DFT results

When hexagonal MoAu₂ in P6/mmm is calculated with EAM (force field), the elastic stiffness c44 is 26.49 GPa, the Poisson's ratio νH in the Hill approximation is 0.388, the vL (polycrystal) is 3.898 km/s, the transverse elastic wave velocity in the polycrystal is 1.670 km/s and the Debye temperature from elastic constants is 216.6 K.
When tetragonal Ta₄Ir₅Bi₅ in I4̄ is calculated with MACE-MPA-0+D3(BJ) (machine-learned potential), the elastic stiffness c44 is 18.01 GPa, the Poisson's ratio νH in the Hill approximation is 0.438, the vL (polycrystal) is 3.013 km/s, the transverse elastic wave velocity in the polycrystal is 1.002 km/s and the Debye temperature from elastic constants is 120.9 K.
When LuPtSi in I41md is calculated with MACE-MPA-0 (machine-learned potential), the elastic stiffness c44 is 37.50 GPa, the Poisson's ratio νH in the Hill approximation is 0.386, the vL (polycrystal) is 3.703 km/s, the transverse elastic wave velocity in the polycrystal is 1.594 km/s and the Debye temperature from elastic constants is 199.7 K.
When trigonal Mg₃Zn₃Se₅Te in P3m1 is calculated with SevenNet-l3i5 (machine-learned potential), the elastic stiffness c44 is 15.47 GPa, the Poisson's ratio νH in the Hill approximation is 0.332, the vL (polycrystal) is 4.130 km/s, the transverse elastic wave velocity in the polycrystal is 2.072 km/s and the Debye temperature from elastic constants is 232.2 K.